Simulation summary

Within MS-PBEl, Be4Si4SbNAs6 (#1) is found to have a mean atomic volume of 18.2 A^3/atom. The (010) surface of IrCoNiAl3 (Amm2) (4.1 Å film) was studied in GGA-PBEsol, where its E_surf equals 2.15 J/m2. The (100) surface of LaNi2GeN (Cmcm) (3.7 Å film) was studied in GGA-PBEsol, where its E_surf equals 1.47 J/m2. Within optPBE-vdW, Bi substituting for In in wurtzite InAs (P63mc) (1 in 18) is found to have a theoretical highest occupied to lowest unoccupied eigenvalue gap of 0.000 eV. Within HSE, the (11-20) facet of AcScTeO6 (#149) (10.7-Å-thick slab) is found to have an ionization potential (IP) of 7.60 eV. A neutral rhodium vacancy in Ru2RhAl3 (#164) (relative to the pure elements, supercell of 36 atoms) was studied in r²SCAN, where its E_form equals 2.84 eV. Within SOGGA, MoPt2Cu (P4/mmm) is found to have a density of electronic states g(E) within roughly 0.2 eV on either side of the Fermi level of 0.553 states/eV per atom and an average vF of 5.223 10⁵ m/s. ordered Sr1.5Ca0.5AuO2Cl (#6) was studied in r²SCAN, where its mean atomic volume equals 21.3 A^3/atom.